r2SCAN+rVV10 predicts that AgGeInSe4 (I-4) has a lattice thermal conductivity along the most conductive direction at 300 K (BTE, r2SCAN) of 2.35 W/m-K. r2SCAN+rVV10 predicts that Sr2Bi2O2Te3 (C2/m) has a lattice thermal conductivity along the most conductive direction at 300 K (BTE, r2SCAN) of 2.48 W/m-K. r2SCAN predicts that Ba2Lu2O5 (barium lutetium oxide) (Ima2) has a lattice thermal conductivity along the most conductive direction at 300 K (BTE, r2SCAN) of 2.68 W/m-K. r2SCAN predicts that BaTa2O6 (barium tantalum oxide) (Pbam) has a lattice thermal conductivity along the most conductive direction at 300 K (BTE, r2SCAN) of 8.76 W/m-K. r2SCAN predicts that AsNa2O4Rb (I-42m) has a lattice thermal conductivity along the most conductive direction at 300 K (BTE, r2SCAN) of 2.52 W/m-K. r2SCAN predicts that LaLuO8P2 (I-4m2) has a lattice thermal conductivity along the most conductive direction at 300 K (BTE, r2SCAN) of 5.83 W/m-K. r2SCAN gives LiTaTeO6 (P-31c) (temperature: 300) a lattice thermal conductivity along the most conductive direction at 300 K (BTE, r2SCAN) of 17.64 W/m-K, an isotopically pure average lattice thermal conductivity at 300 K (r2SCAN, BTE) of 12.90 W/m-K, a four-phonon contribution to the total scattering rate of heat-carrying phonons at 300 K (BTE, r2SCAN) of 3.4 %, a cutoff MFP giving half of the total lattice thermal conductivity at 300 K by the BTE with the r2SCAN meta-GGA of 55.6 nm, a BTE-calculated LTC along the a axis at 300 K using r2SCAN of 10.39 W/m-K and a phonon thermal conductivity along b at 300 K from r²SCAN Boltzmann transport calculations of 10.39 W/m-K. r2SCAN+rVV10 gives hexagonal CdTe a lattice thermal conductivity along the most conductive direction at 300 K (BTE, r2SCAN) of 4.10 W/m-K. r2SCAN+rVV10 predicts that ordered AgGa0.5Al0.5Te2 (I-4) has a lattice thermal conductivity along the most conductive direction at 300 K (BTE, r2SCAN) of 1.63 W/m-K. r2SCAN+rVV10 gives As2CuGa3Te2 (P-4m2) a lattice thermal conductivity along the most conductive direction at 300 K (BTE, r2SCAN) of 15.66 W/m-K. r2SCAN+rVV10 predicts that GdAgTe2 (gadolinium silver telluride) (P-421m) (temperature: 300) (remark: without scattering by spins) has a lattice thermal conductivity along the most conductive direction at 300 K (BTE, r2SCAN) of 1.15 W/m-K, an isotopically pure average lattice thermal conductivity at 300 K (r2SCAN, BTE) of 1.15 W/m-K, a BTE-calculated LTC along the a axis at 300 K using r2SCAN of 1.15 W/m-K, a phonon thermal conductivity along b at 300 K from r²SCAN Boltzmann transport calculations of 1.15 W/m-K and a c-axis phonon thermal conductivity κph at T = 300 K (Boltzmann transport equation, r²SCAN meta-GGA) of 1.14 W/m-K. r2SCAN gives MgBeTe2 (magnesium beryllium telluride) (I-42d) a lattice thermal conductivity along the most conductive direction at 300 K (BTE, r2SCAN) of 16.69 W/m-K. r2SCAN gives Mg3TeSe2 (Cc) a lattice thermal conductivity along the most conductive direction at 300 K (BTE, r2SCAN) of 11.23 W/m-K. r2SCAN+rVV10 gives chalcopyrite CdP2Sn (I-42d) (temperature: 300, grain: 1) a lattice thermal conductivity along the most conductive direction at 300 K (BTE, r2SCAN) of 16.98 W/m-K, an isotopically pure average lattice thermal conductivity at 300 K (r2SCAN, BTE) of 17.62 W/m-K, a four-phonon contribution to the total scattering rate of heat-carrying phonons at 300 K (BTE, r2SCAN) of 18.5 %, a cutoff MFP giving half of the total lattice thermal conductivity at 300 K by the BTE with the r2SCAN meta-GGA of 313.7 nm, a BTE-calculated LTC along the a axis at 300 K using r2SCAN of 16.77 W/m-K and a phonon thermal conductivity along b at 300 K from r²SCAN Boltzmann transport calculations of 16.77 W/m-K. Experiment gives CdP2Sn (I-42d) a thermal conductivity of 14 W/(m K) (chalcopyrite, 300 K). r2SCAN gives HgBeTe2 (mercury beryllium telluride) (I-42d) a lattice thermal conductivity along the most conductive direction at 300 K (BTE, r2SCAN) of 1.75 W/m-K. r2SCAN predicts that BeSiP2 (I-42d) has a lattice thermal conductivity along the most conductive direction at 300 K (BTE, r2SCAN) of 131.07 W/m-K. r2SCAN+rVV10 predicts that Br3RhTe6 (R-3c) has a lattice thermal conductivity along the most conductive direction at 300 K (BTE, r2SCAN) of 2.00 W/m-K. r2SCAN+rVV10 gives Ag3Cu3P2S8 (P1) a lattice thermal conductivity along the most conductive direction at 300 K (BTE, r2SCAN) of 0.62 W/m-K. r2SCAN predicts that InLiO6Si2 pyroxene has a lattice thermal conductivity along the most conductive direction at 300 K (BTE, r2SCAN) of 11.09 W/m-K. r2SCAN gives SrZn2O3 (strontium zinc oxide) (Pmn21) (temperature: 300) a lattice thermal conductivity along the most conductive direction at 300 K (BTE, r2SCAN) of 7.94 W/m-K, an isotopically pure average lattice thermal conductivity at 300 K (r2SCAN, BTE) of 6.46 W/m-K, a four-phonon contribution to the total scattering rate of heat-carrying phonons at 300 K (BTE, r2SCAN) of 9.3 %, a cutoff MFP giving half of the total lattice thermal conductivity at 300 K by the BTE with the r2SCAN meta-GGA of 30.8 nm, a BTE-calculated LTC along the a axis at 300 K using r2SCAN of 7.94 W/m-K and a phonon thermal conductivity along b at 300 K from r²SCAN Boltzmann transport calculations of 5.49 W/m-K. r2SCAN predicts that Ca3GeN3 (R-3) has a lattice thermal conductivity along the most conductive direction at 300 K (BTE, r2SCAN) of 7.14 W/m-K. r2SCAN gives ordered BeSn0.5Ge0.5As2 (I-4) a lattice thermal conductivity along the most conductive direction at 300 K (BTE, r2SCAN) of 31.96 W/m-K. r2SCAN gives SiTe4Zn2 (I-4) (temperature: 300, grain: 20) a lattice thermal conductivity along the most conductive direction at 300 K (BTE, r2SCAN) of 5.94 W/m-K, an isotopically pure average lattice thermal conductivity at 300 K (r2SCAN, BTE) of 5.54 W/m-K, a four-phonon contribution to the total scattering rate of heat-carrying phonons at 300 K (BTE, r2SCAN) of 8.1 %, a cutoff MFP giving half of the total lattice thermal conductivity at 300 K by the BTE with the r2SCAN meta-GGA of 79.0 nm, a BTE-calculated LTC along the a axis at 300 K using r2SCAN of 5.94 W/m-K and a phonon thermal conductivity along b at 300 K from r²SCAN Boltzmann transport calculations of 5.94 W/m-K. r2SCAN predicts that NaP (sodium phosphide) (P212121) has a lattice thermal conductivity along the most conductive direction at 300 K (BTE, r2SCAN) of 1.37 W/m-K. r2SCAN+rVV10 predicts that Cu3GaTe4 (I-42m) (temperature: 300) (remark: without scattering by electrons; metallic, and in good metals electrons carry most of the heat; the lattice part leaves out scattering by electrons, so may be too high) has a lattice thermal conductivity along the most conductive direction at 300 K (BTE, r2SCAN) of 12.80 W/m-K, an isotopically pure average lattice thermal conductivity at 300 K (r2SCAN, BTE) of 12.90 W/m-K, a BTE-calculated LTC along the a axis at 300 K using r2SCAN of 12.80 W/m-K, a phonon thermal conductivity along b at 300 K from r²SCAN Boltzmann transport calculations of 12.80 W/m-K and a c-axis phonon thermal conductivity κph at T = 300 K (Boltzmann transport equation, r²SCAN meta-GGA) of 12.34 W/m-K. r2SCAN+rVV10 gives CsIn5S8 (C2/m) a lattice thermal conductivity along the most conductive direction at 300 K (BTE, r2SCAN) of 1.31 W/m-K. r2SCAN predicts that BaOSeZn (Cmcm) (temperature: 300) has a lattice thermal conductivity along the most conductive direction at 300 K (BTE, r2SCAN) of 2.99 W/m-K, an isotopically pure average lattice thermal conductivity at 300 K (r2SCAN, BTE) of 2.22 W/m-K, a four-phonon contribution to the total scattering rate of heat-carrying phonons at 300 K (BTE, r2SCAN) of 18.2 %, a cutoff MFP giving half of the total lattice thermal conductivity at 300 K by the BTE with the r2SCAN meta-GGA of 10.8 nm, a BTE-calculated LTC along the a axis at 300 K using r2SCAN of 2.11 W/m-K and a phonon thermal conductivity along b at 300 K from r²SCAN Boltzmann transport calculations of 1.50 W/m-K. r2SCAN gives 2H-SeZn a lattice thermal conductivity along the most conductive direction at 300 K (BTE, r2SCAN) of 17.58 W/m-K. r2SCAN+rVV10 gives CdGaSbTe (R3m) a lattice thermal conductivity along the most conductive direction at 300 K (BTE, r2SCAN) of 7.38 W/m-K. r2SCAN gives Sc6WO12 (scandium tungsten oxide) (R-3) a lattice thermal conductivity along the most conductive direction at 300 K (BTE, r2SCAN) of 7.10 W/m-K. r2SCAN+rVV10 predicts that In2STe2 (Cc) has a lattice thermal conductivity along the most conductive direction at 300 K (BTE, r2SCAN) of 2.82 W/m-K. r2SCAN predicts that ScGaO3 (scandium gallium oxide) (C2/m) (temperature: 300) has a lattice thermal conductivity along the most conductive direction at 300 K (BTE, r2SCAN) of 32.81 W/m-K, an isotopically pure average lattice thermal conductivity at 300 K (r2SCAN, BTE) of 22.65 W/m-K, a four-phonon contribution to the total scattering rate of heat-carrying phonons at 300 K (BTE, r2SCAN) of 3.6 %, a cutoff MFP giving half of the total lattice thermal conductivity at 300 K by the BTE with the r2SCAN meta-GGA of 68.7 nm, a BTE-calculated LTC along the a axis at 300 K using r2SCAN of 16.13 W/m-K and a phonon thermal conductivity along b at 300 K from r²SCAN Boltzmann transport calculations of 32.81 W/m-K.